We ran PBEsol on HSE06 geometries on Au on Ga's site in zinc-blende GaAs in F-43m (charge 0, spin 1, about C3v symmetry, nucleus: Ga with 4 As at 2.43 to 2.45 Å, 4.12 Å from the atom with the most spin, mean of 3 alike) (remark: the ground state is unsure; sensitive to the k-mesh; rough, as it's sensitive to the k-mesh; the isotropic part lacks core polarization) and found that its gallium-69 contact hyperfine constant is -10.8 MHz and its Ga-69 dipolar hyperfine constant A_dip (A∥ = A_iso + 2A_dip) is -0.31 MHz.
We ran DD-PBE0 on HSE06 geometries on Os at the Ga position (Os_Ga) in monoclinic gallium sesquioxide (charge +1, spin 1, on the Ga site with 6 O at a mean 2.00 Å, about Cs symmetry, nucleus: Ga with 4 O at 1.82 to 1.88 Å, 3.38 Å from the atom with the most spin, mean of 2 alike) (remark: the isotropic part lacks core polarization) and found that its gallium-69 contact hyperfine constant is 18.0 MHz and its Ga-69 dipolar hyperfine constant A_dip (A∥ = A_iso + 2A_dip) is 1.75 MHz.